Q: What does r²SCAN give for Ta2Fe3GaAs [R3m]?
A: The formation energy is -0.1 eV per atom.

Q: What does r²SCAN+rVV10 give for InAs3O9 [R-3m]?
A: The density is 5.70 g/cm³, the energy above competing phases is -11 meV/atom and the cohesive energy is 4.34 eV/atom.